DFT results

Task: estimate the rev-vdW-DF2 result for H$_2$O$_2$ adsorbed on the bare (110) facet of Mo (coverage 0.89 per nm², reacted: split into 2 × OH (on Mo), 1 O-O bond opened).
Answer: shortest adsorbate–surface O–Mo distance 2.14 angstrom

Task: estimate the transition-state theory on optB88-vdW//r2SCAN+rVV10 (no better than guessing on published processes) result for the initial uptake of tetrakis(tert-butoxo)hafnium after the inhibitor butylphosphonic acid (100 Pa; a full layer wherever it stays) on bare copper(111) versus amorphous HfO$_2$, OH coverage 6.7 nm⁻² (precursor at 10 Pa) (remark: r2SCAN+rVV10 missed its lab check on sticking probabilities; first steps on ideal surfaces, not a film's selectivity; one patch of a glass that a learned potential made; this approach missed its lab check on selectivity; uptake on Cu(111) is rough; uptake on HfO2 is rough).
Answer: decadic logarithm of the uptake rate ratio r(Cu(111))/r(HfO$_2$) at 150 °C -21.8, decadic logarithm of the uptake rate ratio r(Cu(111))/r(HfO$_2$) at 250 °C -17.4 and decadic logarithm of the uptake rate ratio r(Cu(111))/r(HfO$_2$) at 350 °C -14.4

Q: What does r2SCAN+rVV10 give for the clean InP(110) surface after uptake of 4.1 F atoms/nm² (1.47 nm² cell) (remark: a rebuilt layer, which a real surface needn't reach; this method missed its lab check on level shifts)?
A: The E$_v$ of the slab's upper half relative to E$_{vac}$ is -5.50 eV and the LUMO level of the upper half of the slab relative to vacuum is -4.00 eV.

Task: estimate the rev-vdW-DF2 result for Al(C2H5)2Cp adsorbed on Al/Co-terminated CoAl(110).
Answer: shortest Al-Co distance (adsorbate Al, surface Co) 2.42 angstrom, shortest bond from adsorbate Al to surface Al 2.57 angstrom, shortest C-Co distance (adsorbate C, surface Co) 2.06 angstrom, shortest C-Al distance (adsorbate C, surface Al) 2.24 angstrom, largest Al-C bond length inside the adsorbate 2.26 angstrom and maximum C-C bond length within the adsorbate 1.54 angstrom

Q: What does DFT-PBEsol give for a random distribution of Ti on the Hf sublattice of Hf1 N1 [Fm-3m] (2.9 per 100 lattice sites, or 6% of the Hf sites)?
A: The typical nearest-neighbor distance d(Ti–Ti) is 4.78 angstrom, the typical nearest-neighbor distance from Ti to Hf is 3.12 angstrom, the typical nearest-neighbor distance from Ti to N is 2.21 angstrom, the typical nearest-neighbor distance d(Hf–Hf) is 3.15 angstrom, the typical nearest-neighbor distance from Hf to N is 2.23 angstrom and the typical nearest-neighbor distance d(N–N) is 3.15 angstrom.

Q: What does B3LYP-D4/C-PCM give for the third transition state in the aqueous oxidation of the Si-Sn bond of SiH2(OH)-SnH3 (a cluster model of SiGeSn) by HO2⁻ (3 further explicit waters, etchant at 1 mol/L, multistep oxidation; at this point: Sn-O forms and O-O breaks)?
A: The Si–Sn distance to the leaving group is 4.943 angstrom and the modulus of the imaginary frequency ω$_i$ is 483 cm-1.

Task: estimate the optB86b-vdW on r2SCAN geometries result for Co diffusion by exchange with a vacancy in C1 Ti1 [Fm-3m] (on C's site, paired with a vacancy of C) (remark: not checked against measurements).
Answer: solute–vacancy binding energy (positive = attractive) 0.25 eV

Q: What does LAK on r2SCAN geometries give for a Ga atom (bonded to 4 O; 3.72 Å from the defect) at interstitial H (charge -1; as H on metal; nearest metals Ga at 1.6 Å, Zn at 1.7 Å, Ga at 2.5 Å, Ga at 3.0 Å and In at 3.0 Å) in amorphous In-Ga-Zn oxide (In:Ga:Zn = 2:3:1) (remark: such values missed their lab check; a learned potential made the glass; usually not the lowest form at this charge; includes a lasting rearrangement of the glass)?
A: The ⁷¹Ga NMR quadrupolar coupling parameter C_Q is 17.0 MHz.

Q: What does ωB97M-V/C-PCM//B3LYP-D4 give for the splitting of the Si–O linkage of Si(OSiH$_3$)$_2$(NH$_2$)-OSiH$_3$ (a molecular model of silicon oxynitride) by a molecule of H$_3$PO$_4$ in aqueous media (3 further explicit waters, etchant at 1 mol/L, associative path) (remark: this method missed its lab check; probably overstates the barrier, as another protonated group would leave first)?
A: The overall free-energy barrier ΔG‡ (25 °C, largest climb from the reactants or any earlier minimum) is 55.0 kJ mol⁻¹ and the decadic logarithm of the Eyring–Polanyi rate per bond in s⁻¹ at 25 °C with etchant at 1 mol dm⁻³ is 3.2.

Task: estimate the RPBE + transition-state theory with r2SCAN vibrations result for Rh1 Si1 [P2$_1$3] (0.2 at.% excess Si) (remark: the same calculation in r2SCAN missed its lab check on diffusion in compounds; a lower path may exist).
Answer: diffusion activation energy Q of Rh for net transport, not tracer diffusion, at 300 °C 2.55 eV, log10 of the mass-transport (non-tracer) diffusion coefficient of Rh in cm²/s at 100 °C -36.7, log10 of the mass-transport (non-tracer) diffusion coefficient of Rh in cm²/s at 300 °C -24.7 and log10 of the mass-transport (non-tracer) diffusion coefficient of Rh in cm²/s at 400 °C -21.3

Q: What does HSE06 on r2SCAN geometries give for 1/2[110](001) slip in C [Fd-3m] (between atomic planes 0.89 Å apart) (remark: not checked against measurements; the cell has little or no gap)?
A: The unstable stacking energy, atoms relaxed only perpendicular to the fault plane is 17193 mJ/m².

Task: estimate the RPBE//rev-vdW-DF2 result for the Ru(0001) surface reaction cyclo[CH(O)CH$_2$CH$_2$CHCHCH$_2$CH$_2$CH]* → 1,5-cyclooctadiene* + O* (cod: 1,5-cyclooctadiene) (remark: not checked against measurements).
Answer: energy of reaction with all species adsorbed separately -0.89 eV

Task: estimate the DFT-r2SCAN result for SiO2 [P3121] (α-quartz structure, in uniaxial strain normal to (10-10), lateral lattice held) (remark: past the peak, where the crystal may have given way).
Answer: strain energy at 37.5% tensile strain 822.9 meV per atom

Task: estimate the HISS result for a Si dangling bond (backed by three N) near the interface of SiO2 on Si3N4 (6.8 Å into the amorphous Si3N4 from interface 1) (remark: one site in one model; shallow levels aren't counted; a lower state of another sort isn't counted).
Answer: stable charge state at the a-Si$_3$N$_4$ VBM 1 e and defect charge state with the Fermi level at the conduction band edge of amorphous Si$_3$N$_4$ -1 e

Q: What does RPBE//r2SCAN+rVV10 give for the removal of one surface atom as InCl3(g) on initially clean bixbyite In$_2$O$_3$(111) with 1.7 O atoms per nm² each replaced by 2 Cl (1.78 nm² cell) (remark: not checked against measurements; an upper bound)?
A: The E$_{removal}$ (easiest site found, any ligands from the surface) is 3.10 eV.

Task: estimate the ωB97M-V//PBE0-D3(BJ) result for the gas-phase reaction HfCl3(NHEt) → HfCl3(NH2) + C2H4 (remark: not checked against measurements).
Answer: ΔrH(298 K) 71.4 kJ mol⁻¹, Gibbs free energy of reaction at 298 K and 1 bar 22 kJ mol⁻¹, Gibbs free energy of reaction at 500 K and 1 bar -13 kJ mol⁻¹ and Gibbs free energy of reaction at 700 K and 1 bar -49 kJ mol⁻¹

Q: What does r2SCAN molecular dynamics give for one impact of a neutral 5 eV H atom on single-layer MoS$_2$ (incident along the normal, on a line that passes 1.44 Å from S at the top and 1.89 Å from S at the top, slab at 0 K) (remark: not checked against measurements; one trajectory, not a mean)?
A: The number of substrate bonds left broken is 0.00.

Q: What does DFT-r2SCAN give for an oxygen divacancy (VO–VO) in α-Al$_2$O$_3$ (charge +2) (remark: the vacancy's electrons may be shared out unevenly)?
A: The avg. Bader charge (4 O sites, 3.8 Å from defect center) is -1.69 e.

Task: estimate the r2SCAN+rVV10 result for the etch reaction Co(s) + 2 HCl(g) + TMEDA(g) → CoCl2(TMEDA)(g) + H2(g) (TMEDA = tetramethylethylenediamine) of Co(s) [P63/mmc].
Answer: overall reaction energy per atom removed -1.47 eV

Task: estimate the rev-vdW-DF2 result for the coincidence interface of Rh(111) with two sheets of graphene (matched at 13:16 surface cells, rotated by 13.9°, graphene strained by -1.6% and -1.6%) (remark: the same calculation in r2SCAN missed its lab check; an idealized interface).
Answer: work of adhesion (W$_{adh}$) 0.44 J m-2

Task: estimate the ωB97X-D3(BJ) result for gaseous TiOF (name: fluorooxotitanium).
Answer: Hirshfeld charge on Ti 0.83 e, Hirshfeld charge on O -0.48 e, Hirshfeld charge on F -0.35 e, spin population (Hirshfeld) of the titanium atom 1.03, spin population (Hirshfeld) of the oxygen atom -0.04 and spin population (Hirshfeld) of the fluorine atom 0.01

Task: estimate the DFT-HSE06 result for Cl_O in amorphous In-Ga oxide (In:Ga = 3:1) (at an O site originally bonded to Ga at 1.97 Å, In at 2.12 Å, In at 2.19 Å, In at 2.32 Å) (remark: a learned potential made the glass; not checked against measurements; one site in one model; includes a lasting rearrangement of the glass).
Answer: (-/+) defect level below the bottom of the conduction band -0.82 eV

Task: estimate the ωB97X-D3(BJ) result for the gas-phase formation of MoH(O)$_2$I and SiH$_3$SiH$_2$I from MoO$_2$I$_2$ and Si$_2$H$_6$ via ligand exchange.
Answer: d(Mo-I) for the reacting bond of reactant 1 2.57 angstrom, MBO of the reacting Mo–I bond in reactant 1 1.12, Hirshfeld partial charge on the Mo atom of the first reactant 0.75 e, length of the reacting Si–H bond in the second reactant 1.49 angstrom, Mayer bond order of the reacting Si-H bond in the second reactant 0.95 and Si Hirshfeld charge (reaction site, second reactant) 0.2 e

Q: What does LAK on r2SCAN geometries give for an O atom (bonded to 2 In and 1 Ga; 3.25 Å from the defect) at an O vacancy (charge +2; the missing O was bonded to 4 In; nearest metals In at 2.2 Å, In at 2.2 Å, In at 2.7 Å, In at 3.4 Å and In at 3.7 Å) in amorphous In-Ga-Zn oxide (In:Ga:Zn = 4:1:1) (remark: such values missed their lab check; a learned potential made the glass; includes a lasting rearrangement of the glass)?
A: The ¹⁷O quadrupole coupling constant (C_Q) is 4.30 MHz.

Task: estimate the DFT-r2SCAN result for calcium- and titanium-codoped wurtzite AlN, with 16.7% and 16.7% of cation sites occupied, respectively ((0001) film at -2% biaxial strain, one quasi-random Al32Ca8Ti8N48 cell) (remark: the same calculation in r2SCAN+rVV10 missed its lab check).
Answer: ion-clamped dielectric constant perpendicular to c 5.13 and electronic contribution-only relative permittivity ε$_∞$,33, 3 ∥ c 5.32

Task: estimate the optB88-vdW//r2SCAN+rVV10 result for the reaction CoCp2 → C10H9Co* + H* (by C-H scission; CoCp2 = bis(cyclopentadienyl)cobalt) at a full inhibitor layer of acetylacetone (enol) (bound by Hacac → C5H7O2* + ½ H2; 2.7 per nm²), less one molecule per cell, on bare Cu(111) slab (1.48 nm² cell) (remark: not checked against measurements; the inhibitors move aside, over an unknown barrier).
Answer: TS energy relative to separated reactants 0.08 eV, transition-state energy relative to the adsorbed state 1.33 eV, change in transition-state energy due to the inhibitor (inhibited − uninhibited, most favorable site on each) 0.07 eV and ΔE, separated reactants → adsorbed products -0.78 eV

Q: What does DFT-r2SCAN give for an O vacancy near the interface of monoclinic HfO$_2$ with its (001) face on amorphous SiO$_2$ (0.2 Å into the monoclinic HfO2 from interface 1, at a site bonded to 2 Hf + 1 Si) (remark: one site in one model; the same calculation in HSE06 missed its lab check)?
A: The Fermi level above the monoclinic HfO$_2$ VBM at which charge states 0 and -1 have equal formation energy is 4.47 eV.

Task: estimate the PBE0-D3(BJ)//ωB97X-D3(BJ) result for the gas-phase dissociative ionization e⁻ + In(EtCp)Me → In(EtCp) + CH3⁺ + 2 e⁻ (remark: not checked against measurements).
Answer: thermochemical threshold E$_{th}$(0 K) 10.26 eV

Q: What does r2SCAN + Boltzmann transport with a constant mean free path give for B1 C2 Sc2 [I4/mmm] (r2SCAN structure) (remark: this method missed its lab check; a component's sign depends on the scattering that is assumed; the bands' parts of the mean Hall coefficient nearly cancel, so unequal scattering could change even its sign)?
A: The ordinary low-field Hall coefficient R$_H$ for B ∥ a at 295 K (negative for electrons) is 0.146 ×10⁻¹⁰ m³/C, the normal Hall coefficient at 295 K in a weak magnetic field parallel to c (negative for n-type conduction) is -1.03 ×10⁻¹⁰ m³/C and the directionally averaged low-field Hall coefficient R$_0$ at T = 295 K is -0.248 ×10⁻¹⁰ m³/C.

Task: estimate the rev-vdW-DF2 result for Pt_Ni in the outermost plane of δ-Ni$_2$Si(100) (Ni termination) (axes b < a < c) (remark: this method missed its lab check on pure metals; the clean slab may be magnetic; run without spin, though it may be magnetic).
Answer: formation energy of substitutional Pt on the Ni site, referenced to solid Pt and ferromagnetic solid Ni -0.29 eV

Q: What does DFT-r2SCAN give for an extra Si atom in amorphous Ti47N33O20 (relaxed from the largest voids, mean over sites) (remark: a learned potential made the glass)?
A: The Bader charge of Si at the saddle point of the lowest-barrier hop is 1.55 e, the Bader volume of Si at the saddle point of the lowest-barrier hop is 11.2 Å³, the magnetic moment of Si at the saddle point of the jump with the lowest migration barrier is 0.0 Bohr magnetons and the nearest-neighbor distance of Si at the saddle point of the lowest-barrier hop is 1.76 angstrom.

Q: What does PBEsol on HSE06 geometries give for the Au–B complex (AuSi–BSi) in Si (charge +1, spin 1/2, about C3v symmetry, nucleus: B with 3 Si at 2.06 Å and 1 Au at 2.23 Å, part of the defect and with the most spin) (remark: sensitive to the k-mesh)?
A: The a$_{iso}$(¹¹B) is 13.9 MHz, the ¹¹B anisotropic hyperfine constant b (A∥ = a + 2b) is 11.6 MHz, the boron-11 quadrupole coupling constant (QCC) is 0.44 MHz and the N↑ − N↓ in the atom's Voronoi cell is 0.195 electrons.